Computed values

At the r2SCAN+rVV10 level, an antiparallel bilayer of ZnCl2 with the CdI2 structure on top of GaS, stacking sequence AbbA BaC (site letters run upward, cations lowercase and anions uppercase, layers constrained to equal in-plane lattice constants) (remark: not checked against measurements) shows a valence band maximum relative to the vacuum above (at 0.27 of the way from Γ to K) of -6.420 eV, a share of the valence band maximum on layer 1 from the bottom of 97 %, a share of the valence band maximum on layer 2 from the bottom of 3 %, a conduction band minimum relative to the vacuum above (at M) of -3.625 eV, a share of the conduction band minimum on layer 1 from the bottom of 99 % and a share of the conduction band minimum on layer 2 from the bottom of 1 %.

At the rev-vdW-DF2 with spin-orbit coupling level, a 6-layer stack of BN in Ab Bc Ab Bc Ca Ab stacking (sites lettered from the bottom, anions in capitals) (remark: not checked against measurements) shows a valence band maximum relative to the vacuum above (at K) of -5.621 eV, a share of the valence band maximum on layer 1 from the bottom of 98 %, a share of the valence band maximum on layer 2 from the bottom of 0.00 %, a share of the valence band maximum on layer 3 from the bottom of 2 %, a share of the valence band maximum on layer 4 from the bottom of 0.00 % and a share of the valence band maximum on layer 5 from the bottom of 0.00 %.

According to DFT-LDA, a bilayer of GaSe-type GaInSe2 (Se-In-Ga-Se from the bottom) on SnSe2 in AbC AbbA stacking (site letters run upward, cations lowercase and anions uppercase, layers constrained to equal in-plane lattice constants) (remark: not checked against measurements) has a valence band maximum relative to the vacuum above of -5.690 eV and a conduction band minimum relative to the vacuum above of -5.122 eV.

According to DFT-LDA, a one-layer CuYP2S6 sheet adopting the CuInP2S6 structure (relaxed from a polar start, dipole up) (remark: not checked against measurements; another form is lower than the polar one) has a valence band maximum relative to the vacuum above of -6.201 eV and a conduction band minimum relative to the vacuum above of -4.393 eV.

At the rev-vdW-DF2 with spin-orbit coupling level, a 3-layer stack of α-In2Se3-type In2S3 (fourfold side down) in AbBcA BaAcB AbBcA stacking (sites lettered from the bottom, anions in capitals) (remark: not checked against measurements; rough, as the gap is nearly or fully closed) shows a valence band maximum relative to the vacuum above (at 0.29 of the way from Γ to M) of -7.191 eV, a share of the valence band maximum on layer 1 from the bottom of 0.00 %, a share of the valence band maximum on layer 2 from the bottom of 0.00 %, a share of the valence band maximum on layer 3 from the bottom of 100 %, a conduction band minimum relative to the vacuum above (at 0.11 of the way from Γ to K) of -7.232 eV and a share of the conduction band minimum on layer 1 from the bottom of 1 %.

According to DFT-LDA, a parallel bilayer of H-WTe2 on ZrS2 in AbC AbA stacking (site letters run upward, cations lowercase and anions uppercase, layers constrained to equal in-plane lattice constants) (remark: not checked against measurements; rough, as the gap is nearly or fully closed) has a valence band maximum relative to the vacuum above of -5.020 eV and a conduction band minimum relative to the vacuum above of -5.040 eV.

According to HSE06 on r2SCAN+rVV10 geometries, an NbOI2-type monolayer of TaOClBr (Cl above, Br below) (relaxed from a polar start) (remark: not checked against measurements; it has no polar well) has a valence band maximum relative to the vacuum above (at X) of -6.467 eV and a conduction band minimum relative to the vacuum above (at Y) of -4.592 eV.

At the rev-vdW-DF2 level, a parallel bilayer of CdI2-type ZnBr2 on ZrS2 in AbC BcA stacking (sites lettered from the bottom, anions in capitals, strained to a common lattice) (remark: not checked against measurements) shows a valence band maximum relative to the vacuum above of -6.591 eV and a conduction band minimum relative to the vacuum above of -5.393 eV.

According to r2SCAN meta-GGA, an α-In2Se3-type monolayer of AlInS2Se (S-Al-Se-In-S from the bottom) (relaxed from a polar start, fourfold metal below and sixfold above) (remark: not checked against measurements; another form is lower than the polar one) has a valence band maximum relative to the vacuum above of -6.830 eV and a conduction band minimum relative to the vacuum above of -5.222 eV.

At the rev-vdW-DF2 level, a bilayer of α-In2Se3-type Ga2Te3 (fourfold side down) on α-In2Se3-type Ga2Te3 (fourfold side up) in AcBbA CbBaC stacking (registry given bottom first, anions in caps) (remark: not checked against measurements; rough, as the gap is nearly or fully closed; a layer's own planes slip at some shifts, so it may keep its form only by symmetry) shows a valence band maximum relative to the vacuum above of -5.258 eV and a conduction band minimum relative to the vacuum above of -5.207 eV.

At the rev-vdW-DF2 level, ZrSSe (Se/Zr/S, bottom to top) atop monolayer SnS2, AbC AcB stacking (site letters run upward, cations lowercase and anions uppercase, layers constrained to equal in-plane lattice constants) (remark: not checked against measurements) shows a valence band maximum relative to the vacuum above of -5.943 eV and a conduction band minimum relative to the vacuum above of -5.455 eV.

At the r2SCAN+rVV10 level, a single NbOI2-type layer of NbOClBr placed with Cl at the top and Br at the bottom (relaxed from a polar initial structure) (remark: not checked against measurements) shows a valence band maximum relative to the vacuum above (at X) of -6.349 eV and a conduction band minimum relative to the vacuum above (at Y) of -5.256 eV.